Calculated properties

| Compound | Symmetry | System | Theory | Lowest zone-center optical phonon frequency (negative if imaginary) [cm⁻¹] |
|---|---|---|---|---|
| ordered Cd0.25Hg0.5Zn0.25Te | P-4m2, tetragonal | -1% biaxial strain parallel to (110) | PBEsol | 23.49 |